DFT results

barium titanium tin oxide Ba<sub>2</sub>TiSnO<sub>6</sub> (space group Fm-3m), barium-site potassium, at the chemical potential limit most favorable to the defect | r2SCAN with HSE06 band edges (remark: further charges may be stable) | E<sub>f</sub>(q = +1, E<sub>F</sub> = E<sub>VBM</sub>): 1.67 eV | E<sub>f</sub>(q = 0, E<sub>F</sub> = E<sub>VBM</sub>): 1.67 eV | E<sub>f</sub>(q = -1, E<sub>F</sub> = E<sub>VBM</sub>): 2.13 eV
RbPCl4 (space group C2/m, no. 12) | r2SCAN+rVV10 | computed band gap of the monolayer: 3.62 eV